DFT results

| compound | theory | remark | minimum activation energy over directions, referenced to bulk diffusion [eV] | Qgb,min − Q_bulk + E_seg [eV] |
|---|---|---|---|---|
| Si diffusion along the (10-12)[1-210] symmetric tilt grain boundary in hcp Ru | PBEsol | the same calculation in r2SCAN missed its lab check; may depend on the cell's width | -0.96 | -2.04 |